| formula | system | method | remark | absolute IR intensity A per cell (E-field perpendicular to the surface) [km/mol] |
|---|---|---|---|---|
| Si(100)-(2×1):Cl with one Cl bonded to each Si of every dimer | band of the Si-Cl stretch of Cl bonded to Si (mixed with the motion of the slab's own bonds; the lower in wavenumber of 2 such; 7 modes per cell), 1.2 nm² cell | r2SCAN+rVV10 | not checked against measurements; this method's intensities are noisy on Si and Ge, and weak ones by twofold or more | 0.0 |